Simulation summary

CdPb₃S₄ (100) surface (Imm2), 10.1 Å slab; GGA-PBEsol; E_vac − E_VBM: 4.96 eV
YH₂Cl (11-20) surface (P6/mmm), 15.2 Å slab; DFT-LDA; E_vac − E_VBM: 4.68 eV
gallium selenide, sheet; SCAN; E_vac − E_VBM: 5.98 eV
MgLiBN₂ (100) surface (I-4m2), 11.3 Å slab; GGA-PBEsol; E_vac − E_VBM: 4.84 eV
Al₄PAs₂Sb (100) surface (I-42m), 11.5 Å slab; PBEsol+D3(BJ); E_vac − E_VBM: 5.08 eV
TiCl2 (C2/m), sheet, 2 layers; HSEsol; E_vac − E_VBM: 5.16 eV
AuAsO₄ (100) surface (I-4), 6.0 Å slab; HSEsol+SOC; E_vac − E_VBM: 8.81 eV
NdRbS₂ (11-20) surface (R-3m), 4.1 Å slab; PBEsol+SOC; E_vac − E_VBM: 3.92 eV
Pb5S3Te2 (R-3m), (010) surface, 6.5 Å film; HSE; E_vac − E_VBM: 4.47 eV
In3Al2N3P2 (Cm), (010) surface, 5.4 Å film; r²SCAN; E_vac − E_VBM: 5.09 eV
SnPb₃S₃Se (11-20) surface (R3m), 6.3 Å slab; r²SCAN (remark: doubtful: the cell's symmetry or starting geometry may have kept it from a lower structure); E_vac − E_VBM: 4.46 eV
InGaAsSb (P3m1), (11-20) surface, 6.5 Å film; optB88-vdW; E_vac − E_VBM: 5.07 eV